Simulation summary

According to PBE, Hg_Na in rock-salt NaF (1 out of 16) has a net μ_spin per cell of 1 μB and a maximum site-projected spin moment of 0.352 μB.

At the LDA level, Bi_Mg in B1 MgO (with 6.25% bismuth) (remark: doubtful) shows a net μ_spin per cell of 0.001 μB and a maximum site-projected spin moment of 0.000 μB.

According to PBEsol, Si_Ga in trigonal InGaAlAs₃ in P3m1, #156 (1 out of 4) (remark: doubtful) has a net μ_spin per cell of 0.333 μB and a maximum site-projected spin moment of 0.036 μB.

At the LDA level, Oᵢ⁰ in monoclinic MnV₂O₆ in C2/m, #12 (supercell of 27 atoms) shows a net μ_spin per cell of 15 μB and a maximum site-projected spin moment of 4.423 μB.

At the revTPSS level, v_Al⁰ in orthorhombic RbKAl₂F₈ in Cmmm, #65 (supercell of 24 atoms) shows a net μ_spin per cell of 1 μB and a maximum site-projected spin moment of 0.501 μB.

At the PBEsol level, a neutral O vacancy (4-fold site) in ScLaBiFeO6 in R3 (30-atom cell) (remark: not the ground state) shows a net μ_spin per cell of 13 μB and a maximum site-projected spin moment of 3.526 μB.

According to WC, F_O (next to 2 Al) in tetragonal Pb₂AlNbO₆ in P4/mmm, #123 (with 16.7% fluorine) (remark: doubtful) has a net μ_spin per cell of 0.000 μB and a maximum site-projected spin moment of 0.000 μB.

According to PBEsol, a neutral Bi-on-Ba antisite (site 2 of 2) in Ba2BiSbO4Cl2 in Amm2 (30-atom cell) (remark: doubtful: the moment doesn't fit the electron count, so bands are partly filled on this k-mesh) has a net μ_spin per cell of 0.674 μB and a maximum site-projected spin moment of 0.116 μB.

At the PBEsol level, Zr_Ba⁰ in cubic Ba₂ZrSnO₆ in Fm3̄m, #225 (supercell of 40 atoms) (remark: doubtful) shows a net μ_spin per cell of 1.924 μB.

At the PBE level, Ta substituting for W in WMoO6 in P4cc (1 in 4) (remark: doubtful) shows a net μ_spin per cell of 0.347 μB and a maximum site-projected spin moment of 0.062 μB.

According to r²SCAN+rVV10, Pb_Li in orthorhombic LiHS in Ama2, #40 (1 out of 16) has a net μ_spin per cell of 1 μB and a maximum site-projected spin moment of 0.191 μB.

According to r²SCAN+D3(BJ), Bi_Si (site 1 of 2) in alpha-Si₃N₄ (1 out of 12) has a net μ_spin per cell of 1 μB and a maximum site-projected spin moment of 0.255 μB.

According to LDA+U, In_Pb in tetragonal perovskite PbTiO₃ (with 16.7% indium) has a net μ_spin per cell of 0.995 μB and a maximum site-projected spin moment of 0.473 μB.

According to PBE, S substituting for N (site 6 of 6) in InGa2Al3N6 in P3m1 (1 in 18) (remark: doubtful) has a net μ_spin per cell of 0.125 μB and a maximum site-projected spin moment of 0.007 μB.

At the mBJ level, N_O (3-fold site) in rhombohedral NaLiNb₂O₆ in R3, #146 (with 16.7% nitrogen) shows a net μ_spin per cell of 1 μB and a maximum site-projected spin moment of 0.588 μB.

At the LDA level, W_Se⁰ (site 2 of 6) in trigonal WMo₃Se₆Te₂ in P3m1, #156 (supercell of 36 atoms) (remark: doubtful: the moment doesn't fit the electron count, so bands are partly filled on this k-mesh) shows a net μ_spin per cell of 1.111 μB and a maximum site-projected spin moment of 0.367 μB.

At the PBEsol level, v_Y⁰ (site 3 of 3) in monoclinic Y₃Sc₂InN₆ in Pm, #6 (supercell of 24 atoms) (remark: doubtful: the moment doesn't fit the electron count, so bands are partly filled on this k-mesh) shows a net μ_spin per cell of 1.617 μB and a maximum site-projected spin moment of 0.262 μB.

According to PBEsol, a neutral W vacancy (site 2 of 3) in W3MoO12 in P4mm (32-atom cell) (remark: doubtful: the moment doesn't fit the electron count, so bands are partly filled on this k-mesh) has a net μ_spin per cell of 1.775 μB and a maximum site-projected spin moment of 0.266 μB.

According to PBE, Bi substituting for S (site 2 of 4) in WMoSe2S2 in P3m1 (1 in 12) (remark: doubtful) has a net μ_spin per cell of 0.394 μB and a maximum site-projected spin moment of 0.097 μB.

At the PBEsol level, a neutral V-on-Sr antisite in Sr2ScVO6 in I4/m (30-atom cell) shows a net μ_spin per cell of 3 μB.

According to optB88-vdW, In_Si (site 5 of 5) in tetragonal PbGeSi₁₄ in P4̄2m, #111 (1 out of 28) (remark: doubtful) has a net μ_spin per cell of 0.035 μB and a maximum site-projected spin moment of 0.005 μB.

According to mBJ, v_Al⁰ (site 5 of 5) in monoclinic GaAl₅N₆ in Cm, #8 (supercell of 36 atoms) has a net μ_spin per cell of 3 μB and a maximum site-projected spin moment of 0.505 μB.

At the PBEsol level, N_O in hexagonal LiO in P6₃/mmc, #194 (1 out of 16) shows a net μ_spin per cell of 1 μB and a maximum site-projected spin moment of 0.232 μB.

According to PBE, Bi_Se in hexagonal YSeH in P6̄m2, #187 (1 out of 8) has a net μ_spin per cell of 0.927 μB and a maximum site-projected spin moment of 0.279 μB.

At the HSEsol level, a Zn atom occupying a B lattice site in wurtzite boron nitride (1 out of 24) (remark: doubtful) shows a net μ_spin per cell of 0.250 μB and a maximum site-projected spin moment of 0.034 μB.

According to LDA, F substituting for O in xenotime YPO4 in I41/amd (1 in 24) has a net μ_spin per cell of 1 μB and a maximum site-projected spin moment of 0.502 μB.

According to PBE, v_Zn⁰ in triclinic Cd₃ZnS₂Se₂ in P1, #1 (supercell of 32 atoms) (remark: doubtful: the moment doesn't fit the electron count, so bands are partly filled on this k-mesh) has a net μ_spin per cell of 0.808 μB and a maximum site-projected spin moment of 0.096 μB.

At the r2SCAN level, As_Te in a sheet of MoTe₂ (with 7.14% arsenic) (remark: doubtful: the moment doesn't fit the electron count, so bands are partly filled on this k-mesh) shows a net μ_spin per cell of 0.556 μB and a maximum site-projected spin moment of 0.073 μB.

At the PBEsol level, v_Zn⁰ in trigonal MgZnO₂ in P3m1, #156 (supercell of 36 atoms) shows a net μ_spin per cell of 2 μB and a maximum site-projected spin moment of 0.253 μB.

At the PBEsol level, v_Y⁰ (site 1 of 2) in rhombohedral Y₂ScGaN₄ in R3m, #160 (supercell of 32 atoms) (remark: doubtful: the moment doesn't fit the electron count, so bands are partly filled on this k-mesh) shows a net μ_spin per cell of 0.509 μB and a maximum site-projected spin moment of 0.109 μB.

At the LDA level, Ta_W (site 3 of 3) in hexagonal W₂S₃Se in P6̄m2, #187 (with 25% tantalum) (remark: doubtful) shows a net μ_spin per cell of 0.000 μB and a maximum site-projected spin moment of 0.000 μB.

According to PBEsol+D3(BJ), Pb_In in rhombohedral InGaSe₂ in R3m, #160 (1 out of 7) (remark: doubtful) has a net μ_spin per cell of 0.275 μB and a maximum site-projected spin moment of 0.039 μB.